When Gd2GeO5 (Pnma) is calculated with DFT (r2SCAN), the effective valence band density of states (300 K) is 3.1e+20 cm⁻³, the spacing between the uppermost valence band and the next one of like spin is 0.01 eV and the splitting between the highest spin-up and highest spin-down valence states is 0.06 eV.
When As2Se3 (amorphous) is measured, the refractive index is 2.81 (at 1560 nm, glass fibre). When As2Se3 (phase not stated) is measured, the electronic permittivity is 10.5 (along a, 300 K). When arsenic selenide (As2Se3) (R-3m) is calculated with r2SCAN+rVV10 shifted to the HSE06 gap, the static refractive index n(0) is 5.37, the high-frequency dielectric constant is 28.8, the optical constant n at 589 nm is 6.03, the long-wavelength Δn is 0.640, the birefringence at 589 nm is 0.008 and the direct absorption onset at α = 1 μm⁻¹ is 0.98 eV.